Calculated properties

RbPBr3 (space group P-1)
functional: r2SCAN+rVV10
valence-band separation Ev1 − Ev2: 0.26 eV

CaBaGe (space group P4/nmm)
functional: r2SCAN
E_hull: 0.0 meV/atom
atomization energy per atom: 3.39 eV atom⁻¹
ρ: 4.06 g/cm^3

AuCa2Sr (space group Pnma)
functional: r2SCAN
remark: elastically unstable
C11: 47.5 GPa
C12: 23.2 GPa
C13: 20.6 GPa
C22: 21.0 GPa
C23: 11.7 GPa
C33: 31.9 GPa

MgPbNaCl6 (space group P-31c)
functional: HSE06
calculated minimum direct band gap: 1.94 eV

Pd3RhFe2 (space group Cmmm)
functional: r2SCAN
d ln μ/d ln V of the magnetic moment μ: 0.33
bulk modulus (K): 189 GPa

SiP2Se6 (space group R3)
functional: r2SCAN+rVV10
C11: 88.0 GPa
C12: 23.9 GPa
C13: 1.2 GPa
C33: 33.6 GPa
C44: 6.9 GPa
C14: -0.7 GPa

Mn3AgCl8 (space group C2/m)
functional: r2SCAN+U+rVV10
net magnetization: 0.0 Bohr magnetons per atom

Zn2ScY3 (space group Pmc21)
functional: r2SCAN
Y 4d PDOS at EF (states/eV/Y atom): 0.37
Sc 3d PDOS at EF (states/eV/Sc atom): 0.41
Zn 3d PDOS at EF (states/eV/Zn atom): 0.009

ZnTiS3O12 (space group R3c)
functional: r2SCAN shifted to the HSE06 gap
zero-frequency electronic refractive index: 1.74
ε∞: 3.01
n at 589 nm: 1.78
zero-frequency electronic birefringence Δn(0): 0.008
refractive-index anisotropy at 589 nm: 0.011
Vd: 21

Zn2Pt3Hf3 (space group P63/mcm)
functional: r2SCAN
average Bader volume of Hf: 14.7 Å^3
average Bader volume of Pt: 23.8 Å^3
average Bader volume of Zn: 12.2 Å^3

MnF3 (manganic fluoride) (space group P321)
functional: HSE06
calculated band gap: 2.6 eV

Ta4AlTe4Se4 (space group F-43m)
functional: r2SCAN+rVV10
ρ: 8.06 g/cm^3